Computed values

AmNp3O8 (space group R-3m) by HSE06 => computed bandgap Eg for a single spin orientation 5.24 eV